Li2AcAlSe3S (space group Cm, no. 8); HSE06; ΔHf: -1.6 eV atom⁻¹
wurtzite AlP (space group P63mc), at 3 GPa; r2SCAN0; theoretical energy band gap: 3.6 eV [experimental value: AlP (phase not stated) at ambient pressure: band gap 2.5 eV (at 0 or 4 K)]
Ni2Co3Pd (space group P-6m2, no. 187), -1.5% biaxial strain in the (11-20) plane, other dimensions held; PBEsol (remark: without LO-TO splitting); highest Γ-point phonon frequency: 328 cm⁻¹
ZrPdGa (space group P-6m2), on the lattice of NbPdGa; PBEsol; ρλ along the c-axis: 5.415 10⁻¹⁶ Ω m²
SnSeS4 (space group P2/m, no. 10); LDA (remark: without LO-TO splitting); highest Γ-point phonon frequency: 351 cm⁻¹
ZrPd2O6 (space group P-31m, no. 162); HSE06; theoretical energy band gap: 2.7 eV
HgZn2S2Te (space group Imm2, no. 44); r2SCAN; V/N: 24 A^3/atom
Rb3CuI2 (space group Immm, no. 71), +1.5% biaxial strain in the (001) plane; MACE-MPA-0 (machine-learned potential); lowest zone-centre optic mode frequency (negative when imaginary): 29.65 cm⁻¹
chlorine pentafluoride (ClF5) (space group Cmc21, no. 36); rVV10 (remark: doubtful: two programs disagree under rVV10); theoretical Eg (direct): 3.005 eV
Mg4TaNbN6 (space group C2, no. 5); PBEsol; lowest zone-centre optic mode frequency (negative when imaginary): 131.0 cm⁻¹; one-third of the trace of the high-frequency dielectric tensor: 6.487; directionally averaged long-wavelength refractive index: 2.547
MgYCu4 (space group F-43m, no. 216); MACE-MPA-0 (machine-learned potential); V/N: 16 A^3/atom
ZrSn3Te7Se (space group Pm, no. 6); rVV10; V/N: 33 A^3/atom
Li2CdGeSe2Te2 (space group C2); HSE06; theoretical energy band gap: 2.0 eV
La5YMo2O12 (space group P1, no. 1); r2SCAN (remark: not the ground state); mass per unit volume: 6.089 g cm⁻³; ⟨dNN⟩: 2.211 Å; a-axis length: 6.817 Å; b-axis length: 6.862 Å; unit cell dimension c: 6.865 Å; average nearest-neighbor distance around Y (CN = 6): 2.308 Å
ZrCuSi2 (space group P4/nmm, no. 129); HSE06; density of states N(E) averaged over approximately EF ± 0.2 eV: 0.332 states/eV per atom
Cd5HgSe3Te3 (space group P3m1); r2SCAN; harmonic mean of the directional hole effective masses: 0.168 mₑ